A complex of a substitutional Sn impurity and a H interstitial in diamond-cubic germanium (space group Fd-3m, No. 227) (at the measured lattice, charge 0, spin 1/2, about C3v symmetry, nucleus: Ge with 4 Ge at 2.44 to 2.45 Å and 1 H at 2.77 Å, 3.97 Å from the atom with the most spin, mean of 3 alike) was studied in DD-PBE0 on HSE06 geometries (remark: this charge is never the stable one; sensitive to the k-mesh; the isotropic part lacks core polarization), where its isotropic ⁷³Ge hyperfine coupling a equals -23.0 MHz and its axial ⁷³Ge hyperfine coupling b (A∥ = a + 2b) equals -2.24 MHz.